tetragonal PbTiO3 with a 180° domain wall parallel to (100), at -1% biaxial strain across the polar axis by HSE06 on r2SCAN+rVV10 geometries (remark: not checked against measurements) => calculated bandgap energy (of a single domain, on the supercell's k-mesh) 2.95 eV, calculated bandgap energy (with the walls, on the supercell's k-mesh) 2.94 eV, valence band maximum referenced to the monodomain VBM -0.05 eV, conduction band offset relative to a single domain -0.07 eV
MgO:Be (rock salt, 1 Be_Mg in 16 f.u.), (111) film clamped to the lattice of TiN, space group Cm by HSE06 on r2SCAN+rVV10 geometries (remark: not checked against measurements) => calculated bandgap energy 6.25 eV
polar Pca2₁ Hf0.5Zr0.5O2 containing Y on 6.25% of cation sites together with compensating O-site vacancies on 1.56% of O sites, (001) film at +3% biaxial strain, one quasi-random Hf15Zr15Y2O63 cell by LDA (remark: not checked against measurements) => calculated bandgap energy (counting any defect levels) 3.33 eV
antipolar o-HfO2 (Pbca) with 12.5% Y cation substitution compensated by 3.12% vacancies on the O sublattice, stress-free, one quasi-random Hf28Y4O62 cell by r2SCAN (remark: not checked against measurements) => calculated bandgap energy (counting any defect levels) 4.40 eV
polar Pca2₁ HfO2 containing Ba on 3.12% of cation sites together with compensating O-site vacancies on 1.56% of O sites, (001) film at +3% biaxial strain, one quasi-random Hf31BaO63 cell, uniform polarization reversal with oxygen crossing the cation planes, through Pbcm by HSE06 on r2SCAN+rVV10 geometries => calculated bandgap energy (at the transition state) 4.55 eV
polar orthorhombic (Pca21) HfO2 with Al on 6.25% of the cation sites, Sc on 6.25% of the cation sites and compensating vacancies on 3.12% of the O sites, stress-free, one quasi-random Hf28Al2Sc2O62 cell, lowest unconstrained path found for polarization reversal in 32 formula units by HSE06 on r2SCAN+rVV10 geometries => calculated bandgap energy (at the transition state) 5.74 eV
O-deficient Ca-doped monoclinic Hf0.5Zr0.5O2 (P21/c), 3.12% of cations replaced by Ca, 1.56% of O sites vacant to balance the dopant and 3.12% more vacant and uncompensated, stress-free, one quasi-random Zr16Hf15CaO61 cell by HSE06 (remark: not checked against measurements) => calculated bandgap energy (counting any defect levels) 1.40 eV
polar orthorhombic (Pca21) ZrO2 with In on 12.5% of the cation sites and compensating vacancies on 3.12% of the O sites, stress-free, one quasi-random Zr28In4O62 cell by r2SCAN+rVV10 (remark: not checked against measurements) => calculated bandgap energy (counting any defect levels) 3.86 eV
wurtzite-type AlN with gallium substituted on 83.3% of the cation sites, stress-free, one quasi-random Ga40Al8N48 cell by HSE06 on r2SCAN+rVV10 geometries (remark: this method missed its lab check) => calculated bandgap energy (counting any defect levels) 3.63 eV
rutile TiO2 with 2 Al for Ti and 1 O vacancy in 8 formula units, lowest arrangement found, (110) film clamped to the lattice of RuO2, space group Cm by HSE06 on r2SCAN+rVV10 geometries (remark: not checked against measurements) => calculated bandgap energy 3.81 eV
polar orthorhombic (Pca21) HfO2 with Lu on 3.12% of the cation sites and Ta on 3.12% of the cation sites, stress-free, one quasi-random Hf30LuTaO64 cell by HSE06 on r2SCAN+rVV10 geometries (remark: not checked against measurements) => calculated bandgap energy (counting any defect levels) 5.36 eV
wurtzite GaN co-doped with Zn (8.33% of cation sites) and Hf (8.33% of cation sites), (0001) film at 0% biaxial strain, one quasi-random Ga40Zn4Hf4N48 cell by HSE06 on r2SCAN+rVV10 geometries (remark: this method missed its lab check) => calculated bandgap energy (counting any defect levels) 2.91 eV
Be/O co-substituted B1-GaN (Be on 2.08% of cation sites, O on 2.08% of anion sites), stress-free, one quasi-random Ga47BeN47O cell by HSE06 on r2SCAN+rVV10 geometries (remark: this method missed its lab check) => calculated bandgap energy (counting any defect levels) 2.04 eV
zinc blende AlN with Dy on 8.33% of the cation sites, stress-free, one quasi-random Al44Dy4N48 cell by HSE06 on r2SCAN+rVV10 geometries (remark: this method missed its lab check; 4f levels left out) => calculated bandgap energy (counting any defect levels) 4.21 eV
P21/c-phase Hf0.5Zr0.5O2 with 6.25% of cation sites Ga, 6.25% of cation sites Sc and 3.12% of O sites vacant to compensate charge, stress-free, one quasi-random Hf14Zr14Ga2Sc2O62 cell by HSE06 on r2SCAN+rVV10 geometries (remark: not checked against measurements) => calculated bandgap energy (counting any defect levels) 5.29 eV
wurtzite-type AlN with boron substituted on 8.33% of the cation sites, (0001) film at +2% biaxial strain, one quasi-random Al44B4N48 cell by LDA (remark: the same calculation in HSE06 missed its lab check) => calculated bandgap energy (counting any defect levels) 4.07 eV
wurtzite ZnO co-doped with Li (4.17% of cation sites) and Sc (4.17% of cation sites), stress-free, one quasi-random Zn44Li2Sc2O48 cell by r2SCAN (remark: the same calculation in HSE06 missed its lab check) => calculated bandgap energy (counting any defect levels) 1.42 eV
monoclinic P21/c HfO2 co-doped with Al (6.25%) and Nb (6.25%) on the cation sublattice, clamped to the polar phase's (001) plane at 0% biaxial strain, in its own lowest orientation, one quasi-random Hf28Al2Nb2O64 cell by HSE06 on r2SCAN+rVV10 geometries (remark: not checked against measurements) => calculated bandgap energy (counting any defect levels) 4.68 eV
In-doped layered hexagonal AlN (33.3% of cation sites, layers held flat), clamped to the wurtzite phase's (0001) plane at -2% biaxial strain, one quasi-random Al32In16N48 cell by PBEsol (remark: the same calculation in HSE06 missed its lab check) => calculated bandgap energy (counting any defect levels) 1.63 eV
B-doped layered hexagonal GaN (4.17% of cation sites, layers held flat), clamped to the wurtzite phase's (0001) plane at -2% biaxial strain, one quasi-random Ga46B2N48 cell by HSE06 on r2SCAN+rVV10 geometries (remark: this method missed its lab check) => calculated bandgap energy (counting any defect levels) 3.38 eV
rutile-phase TiO2 containing 2 Al in place of Ti and 1 vacant O site per 16 formula units, one quasi-random cell, stress-free, space group Cm by LDA (remark: not checked against measurements) => calculated bandgap energy 1.91 eV
antipolar o-Hf0.5Zr0.5O2 (Pbca) with 6.25% La cation substitution compensated by 1.56% vacancies on the O sublattice, clamped to the polar phase's (001) plane at -2% biaxial strain, in its own lowest orientation, one quasi-random Hf15Zr15La2O63 cell by PBEsol (remark: not checked against measurements) => calculated bandgap energy (counting any defect levels) 3.63 eV
polar orthorhombic (Pca21) HfO2 with Ti on 18.8% of the cation sites, stress-free, one quasi-random Hf26Ti6O64 cell by r2SCAN (remark: not checked against measurements) => calculated bandgap energy (counting any defect levels) 3.14 eV
La-doped tetragonal (P42/nmc) ZrO2 with La on 6.25% of cation sites and compensating vacancies on 1.56% of O sites, clamped to the polar phase's (111) plane at -1% biaxial strain, in its own lowest orientation, one quasi-random Zr30La2O63 cell by r2SCAN (remark: not checked against measurements; the tetragonal cell is distorted, and is tetragonal only on average) => calculated bandgap energy (counting any defect levels) 4.42 eV
stack of MoS2, MoS2 and WS2 (bottom to top) in AbA BcB CbC stacking, sites lettered from the bottom, anions in capitals, strained to a common lattice by rev-vdW-DF2 with spin-orbit coupling (remark: not checked against measurements) => calculated bandgap energy 1.05 eV
wurtzite GaN co-doped with Mg (6.25% of cation sites) and W (2.08% of cation sites), stress-free, one quasi-random Ga44Mg3WN48 cell by PBEsol (remark: the same calculation in HSE06 missed its lab check) => calculated bandgap energy (counting any defect levels) 1.50 eV
monoclinic (P21/c) ZrO2 with Be on 6.25% of the cation sites and compensating vacancies on 3.12% of the O sites, stress-free, one quasi-random Zr30Be2O62 cell by HSE06 (remark: not checked against measurements) => calculated bandgap energy (counting any defect levels) 5.32 eV
wurtzite-type AlN with gadolinium substituted on 25% of the cation sites, stress-free, one quasi-random Al36Gd12N48 cell, uniform polarization reversal through the layered hexagonal structure by HSE06 on r2SCAN+rVV10 geometries (remark: 4f levels left out) => calculated bandgap energy (at the transition state) 2.39 eV
zb-GaN:Mg,Ti with Mg on 16.7% and Ti on 16.7% of cation sites, stress-free, one quasi-random Ga32Mg8Ti8N48 cell by HSE06 on r2SCAN+rVV10 geometries (remark: this method missed its lab check) => calculated bandgap energy (counting any defect levels) 3.09 eV
zb-GaN:Li,Nb with Li on 8.33% and Nb on 8.33% of cation sites, stress-free, one quasi-random Ga40Li4Nb4N48 cell by LDA (remark: the same calculation in HSE06 missed its lab check) => calculated bandgap energy (counting any defect levels) 0.64 eV
Al0.67Sc0.33N:Ca (layered hexagonal, planarity enforced, Ca = 18.8% of cations, compensating V_N = 6.25% of N sites), stress-free, one quasi-random Al23Sc16Ca9N45 cell by r2SCAN (remark: the same calculation in HSE06 missed its lab check) => calculated bandgap energy (counting any defect levels) 0.85 eV
antipolar orthorhombic (Pbca) ZrO2 with Sn on 18.8% of the cation sites, stress-free, one quasi-random Zr26Sn6O64 cell by HSE06 on r2SCAN+rVV10 geometries (remark: not checked against measurements) => calculated bandgap energy (counting any defect levels) 5.01 eV